DFT results

When the Ti-Fe-Sn compound Ti$_2$Fe$_3$Sn$_2$ (#160) is calculated with r2SCAN meta-GGA, the ⟨q$_{Bader}$⟩(Ti) is 1.21 e, the ⟨q$_{Bader}$⟩(Fe) is -0.48 e and the ⟨q$_{Bader}$⟩(Sn) is -0.49 e.
When BiSc$_2$RuO$_8$ (bismuth scandium ruthenium oxide) (#65) is calculated with r2SCAN meta-GGA, the ⟨q$_{Bader}$⟩(Bi) is 2.52 e, the ⟨q$_{Bader}$⟩(Sc) is 2.14 e, the ⟨q$_{Bader}$⟩(Ru) is 2.16 e and the ⟨q$_{Bader}$⟩(O) is -1.12 e.
We ran r2SCAN meta-GGA on the V-Fe-Ga compound V$_2$FeGa (#216) and found that its ⟨q$_{Bader}$⟩(V) is 0.58 e, its ⟨q$_{Bader}$⟩(Fe) is -0.61 e and its ⟨q$_{Bader}$⟩(Ga) is -0.55 e.
We ran r2SCAN meta-GGA on NiSbS (#31) and found that its ⟨q$_{Bader}$⟩(Ni) is 0.20 e, its ⟨q$_{Bader}$⟩(Sb) is 0.56 e and its ⟨q$_{Bader}$⟩(S) is -0.77 e.